Calculated properties

r²SCAN+rVV10 gives MeCHO adsorbed on dried amorphous SiO2, with strained, exposed Si and 1.4 free OH per nm² (coverage 0.69 per nm², reacted: its O on 1 Si, 1 of its C on 1 O, inserted into a surface bond, and in the surface 1 Si-O bond opened) (remark: this method missed its lab check; one small patch, and a learned potential made the glass; the surface is metastable, as it has a lower form; other products may be lower) an energy change on reactive adsorption of the gas-phase molecule (negative if exothermic) of -2.43 eV.

ωB97M-V//r²SCAN+rVV10 predicts that HCOOH adsorbed on hydroxylated hexagonal La2O3(0001), with 10.0 OH per nm² (coverage 0.83 per nm², reacted: split into CHO2 (on La) and H (on O), 1 O-H bond opened) (remark: not checked against measurements; one of several forms of this termination; the surface is metastable, as it has a lower form; other products may be lower) has an energy change on reactive adsorption of the gas-phase molecule (negative if exothermic) of -1.85 eV.

rev-vdW-DF2 gives SiH2Cl2 on a distorted clean cubic TaN(100) surface (coverage 0.65 per nm², reacted: split into SiH2Cl (on Ta) and Cl (on Ta), 1 Si-Cl bond opened) (remark: the same calculation in r2SCAN+rVV10 missed its lab check; the thin slab distorts; the surface is metastable, as it has a lower form; other products may be lower) an energy change on reactive adsorption of the gas-phase molecule (negative if exothermic) of -2.87 eV.

r²SCAN+rVV10 predicts that SiCl4 on the bare RuAl(110) surface (coverage 1.00 per nm², reacted: split into SiCl2 (on Ru) and 2 × Cl (on Al and Ru), 2 Si-Cl bonds opened) (remark: this method missed its lab check; other products may be lower) has an energy change on reactive adsorption of the gas-phase molecule (negative if exothermic) of -3.30 eV.

r²SCAN+rVV10 gives HI on an unpassivated Ge(100) wafer surface, p(2×2) with buckled dimers (coverage 0.78 per nm², reacted: split into I (on Ge) and H (on Ge), 1 I-H bond opened) (remark: this method missed its lab check) an energy change on reactive adsorption of the gas-phase molecule (negative if exothermic) of -2.29 eV.

rev-vdW-DF2//r²SCAN+rVV10 predicts that SiMeCl3 adsorbed on amorphous Al2O3 with 7.2 OH per nm² (coverage 0.90 per nm², reacted: split into SiCH3Cl2 (on O) and Cl (unbound), 1 Si-Cl bond opened) (remark: not checked against measurements; one small patch, and a learned potential made the glass; the surface is metastable, as it has a lower form; other products may be lower) has an energy change on reactive adsorption of the gas-phase molecule (negative if exothermic) of -1.59 eV.

HSE06-D3//r²SCAN+rVV10 predicts that AlCl3 adsorbed on fluorinated wurtzite ZnO(0001), with 5.6 bridging F per nm² (coverage 0.92 per nm², reacted: split into AlCl2 (on F and Zn) and Cl (on Zn), 1 Al-Cl bond opened) (remark: not checked against measurements; the slab has an unscreened polarization field; counts from the monomer, though the vapour can be largely dimers; other products may be lower) has an energy change on reactive adsorption of the gas-phase molecule (negative if exothermic) of -4.30 eV.

rev-vdW-DF2//r²SCAN+rVV10 gives HF adsorbed on hydroxylated anatase TiO2(001), with 4.7 terminal OH per nm² (coverage 0.78 per nm², reacted: split into F (on Ti) and H (on O), 1 F-H bond opened) (remark: not checked against measurements; the real surface's reconstruction is left out; other products may be lower) an energy change on reactive adsorption of the gas-phase molecule (negative if exothermic) of -0.93 eV.

HSE06-D3//r²SCAN+rVV10 gives Sn(NMe2)4 adsorbed on bare Si(100), with buckled dimers (p(2×2)) (coverage 0.85 per nm², reacted: split into SnC6H18N3 (on Si) and C2H6N (on Si), 1 Sn-N bond opened) (remark: the same calculation in r2SCAN+rVV10 missed its lab check; other products may be lower) an energy change on reactive adsorption of the gas-phase molecule (negative if exothermic) of -6.34 eV.

r²SCAN+rVV10 predicts that RuO4 adsorbed on W(110)-(2×1)-O with 0.5 ML O in threefold hollows (coverage 0.88 per nm², reacted: split into RuO2 (on W) and 2 × O (on W), 2 Ru-O bonds opened) (remark: not checked against measurements; other products may be lower) has an energy change on reactive adsorption of the gas-phase molecule (negative if exothermic) of -10.00 eV.

r²SCAN+rVV10 gives AlCl3 adsorbed on hydroxylated bixbyite In2O3(111), with 3.4 bridging OH per nm² (coverage 0.56 per nm², reacted: split into AlCl2 (on O) and Cl (on In), 1 Al-Cl bond opened) (remark: not checked against measurements; counts from the monomer, though the vapour can be largely dimers; other products may be lower) an energy change on reactive adsorption of the gas-phase molecule (negative if exothermic) of -3.80 eV.

ωB97M-V//r²SCAN+rVV10 predicts that NH2 adsorbed on Si0.5Ge0.5(100), with OH on each dimer's Si and H on its Ge, on alternate sides of the row (coverage 0.82 per nm², reacted: NH3 (with H from the surface, unbound)) (remark: not checked against measurements; one random arrangement of the alloy; other products may be lower) has an energy change on reactive adsorption of the gas-phase molecule (negative if exothermic) of -2.26 eV.